* a-InGaZnO4 at a low density of 4.75 g/cm³, In atom (with a share of the trapped electrons; neighbours O at 2.11, 2.18, 2.19 and 2.39 Å; nearest metal In at 2.72 Å; 3.56 Å from the defect) at interstitial H (charge -1; as a hydroxyl; nearest metals Ga at 2.4 Å, Zn at 2.6 Å, In at 2.8 Å, Zn at 3.3 Å and Zn at 3.4 Å): r2SCAN (remark: such values missed their lab check, which had only other elements; a learned potential made the glass; metals trap two of the electrons, and in HSE06 such forms are almost never as stable as charge +1; includes a lasting rearrangement of the glass) nuclear quadrupole interaction constant C_Q(¹¹⁵In) -302 MHz, asymmetry parameter η of the electric field gradient tensor 0.54